GaN(10-10) terminated by one NH2 per top Ga and one H per top N, after NH2→Cl substitution of 2.0 per nm², reaction NH2(surface) + 1/2 Cl2(g) → Cl(surface) + 1/2 N2(g) + H2(g), surface area of 0.99 nm² per cell / HSE06//r²SCAN+rVV10 (remark: not checked against measurements) / mean reaction energy (from zero up to this coverage) -1.02 eV
initially clean monoclinic WO3(001) with 0.9 O per nm² each replaced by 2 F, reaction O(surface) + F2(g) → 2 F(surface) + 1/2 O2(g), surface area of 1.08 nm² per cell / rev-vdW-DF2//r²SCAN+rVV10 (remark: not checked against measurements) / mean reaction energy (from zero up to this coverage) -3.73 eV
Ru(10-10) slab, initially bare, with N surface coverage of 1.1 atoms per square nanometre, reaction NH3(g) → N(surface) + 3/2 H2(g), surface area of 0.92 nm² per cell / r²SCAN+rVV10 (remark: this method missed its lab check; r2SCAN+rVV10's magnetism here may be an artefact) / mean reaction energy (from zero up to this coverage) 0.23 eV
nitrogen-modified NiSi(010) (initially bare, 14.2 adsorbed N/nm², Pnma indexing with b as the smallest lattice constant), reaction N(g) → N(surface), surface area of 1.13 nm² per cell / r²SCAN+rVV10 (remark: not checked against measurements; a rebuilt layer, which a real surface needn't reach; the starting surface has a lower form) / mean reaction energy (from zero up to this coverage) -5.82 eV
4H-SiC(000-1) with a full H monolayer on the surface C atoms, after 9.2 nm⁻² of the H have been replaced by Cl, reaction H(surface) + 1/2 Cl2(g) → Cl(surface) + 1/2 H2(g), surface area of 0.98 nm² per cell / RPBE//r²SCAN+rVV10 (remark: r2SCAN+rVV10 missed its lab check on metals; a rebuilt layer, which a real surface needn't reach; on the hexagonally stacked one of this polytype's two terraces) / mean reaction energy (from zero up to this coverage) 0.41 eV
Ir(100) slab, initially bare, with I surface coverage of 13.6 atoms per square nanometre, reaction I(g) → I(surface), surface area of 1.18 nm² per cell / RPBE//r²SCAN+rVV10 (remark: r2SCAN+rVV10 missed its lab check; a rebuilt layer, which a real surface needn't reach) / mean reaction energy (from zero up to this coverage) -1.49 eV
Si0.5Ge0.5(100)-(2×1), with one H on each dimer atom, after adsorbing 2.4 HCl per nm², reaction HCl(g) → HCl(surface, split or whole), surface area of 1.23 nm² per cell / r²SCAN+rVV10 (remark: this method missed its lab check on metals; a rebuilt layer, which a real surface needn't reach; one random arrangement of the alloy) / mean reaction energy (from zero up to this coverage) -0.99 eV / mean reaction energy (from 1.6 per nm² up to this coverage) -1.02 eV
Au(100) slab, initially bare, with H surface coverage of 5.9 atoms per square nanometre, reaction 1/2 H2(g) → H(surface), surface area of 1.34 nm² per cell / RPBE//r²SCAN+rVV10 (remark: r2SCAN+rVV10 missed its lab check) / mean reaction energy (from zero up to this coverage) 0.22 eV / mean reaction energy (from 3.0 per nm² up to this coverage) 0.22 eV
Ag(111) slab, initially bare, with N surface coverage of 3.5 atoms per square nanometre, reaction 1/2 N2(g) → N(surface), surface area of 0.86 nm² per cell / rev-vdW-DF2//r²SCAN+rVV10 (remark: r2SCAN+rVV10 missed its lab check; a rebuilt layer, which a real surface needn't reach) / mean reaction energy (from zero up to this coverage) 2.73 eV / mean reaction energy (from 1.2 per nm² up to this coverage) 2.66 eV
(0001)-oriented α-quartz SiO2 with 2 Cl in place of each of 2.8 O atoms per nm² of its originally bare, siloxane-bridged surface, reaction O(surface) + 2 HCl(g) → 2 Cl(surface) + H2O(g), surface area of 1.44 nm² per cell / RPBE//r²SCAN+rVV10 (remark: not checked against measurements; a rebuilt layer, which a real surface needn't reach) / mean reaction energy (from zero up to this coverage) -0.33 eV / mean reaction energy (from 1.4 per nm² up to this coverage) -0.48 eV
HF/hydroxylated m-ZrO2(001), θ(HF) = 0.9 nm⁻², bridging OH before adsorption 7.5 nm⁻², reaction HF(g) → HF(surface, split or whole), surface area of 1.07 nm² per cell / (RPA+rSE)@PBEsol//r²SCAN+rVV10 (remark: not checked against measurements; rSE may overbind here) / mean reaction energy (from zero up to this coverage) -1.55 eV
initially bare GaAs(110), after adsorbing 4.4 Cl per nm², reaction 1/2 Cl2(g) → Cl(surface), 1.35 nm² cell / HSE06//r²SCAN+rVV10 (remark: r2SCAN+rVV10 missed its lab check on metals; a rebuilt layer, which a real surface needn't reach) / mean reaction energy (from 3.0 per nm² up to this coverage) -1.51 eV
Ge(110):H (one H per top Ge atom) after 2.2 nm⁻² of the H is displaced by Br, reaction H(surface) + 1/2 Br2(g) → Br(surface) + 1/2 H2(g), surface area of 1.36 nm² per cell / r²SCAN+rVV10 (remark: this method missed its lab check on metals) / mean reaction energy (from zero up to this coverage) -1.43 eV
rearranged form of amorphous Al2O3 with OH, after replacing 1.8 OH per nm² by Br, reaction OH(surface) + HBr(g) → Br(surface) + H2O(g), 1.11 nm² cell / HSE06//r²SCAN+rVV10 (remark: not checked against measurements; a rebuilt layer, which a real surface needn't reach; one patch of a glass that a learned potential made) / mean reaction energy (from 0.9 per nm² up to this coverage) -0.09 eV
β-Si3N4(10-10) (4.5 NH2/nm², 4.5 NH/nm²) after Cl substitution of 1.5 NH2/nm², reaction NH2(surface) + HCl(g) → Cl(surface) + NH3(g), surface area of 1.32 nm² per cell / rev-vdW-DF2//r²SCAN+rVV10 (remark: not checked against measurements) / mean reaction energy (from zero up to this coverage) -0.29 eV / mean reaction energy (from 0.8 per nm² up to this coverage) -0.23 eV
TiO2-terminated tetragonal SrTiO3(001), initially bare, with 5.0 O per nm² each replaced by 2 Cl, reaction O(surface) + Cl2(g) → 2 Cl(surface) + 1/2 O2(g), surface area of 1.21 nm² per cell / rev-vdW-DF2//r²SCAN+rVV10 (remark: not checked against measurements; a rebuilt layer, which a real surface needn't reach) / mean reaction energy (from zero up to this coverage) -0.68 eV